compound  space group  case  method  E_strain [meV atom⁻¹]  σ_shear [GPa]
BiSbTe3  R3m  +4.5% shear deformation between [11-20] and [1-100]  PBE+D3(BJ)  6.119  1.322